DFT results

Formula, Symmetry, Method, Result
pyrite PtP2, -, rev-vdW-DF2, shortest P-P distance 2.198 Å; shortest P-Pt distance 2.411 Å
NiAs-type VP, P63/mmc, rev-vdW-DF2, shortest P-P distance 3.133 Å; shortest P-V distance 2.389 Å; shortest V-V distance 3.121 Å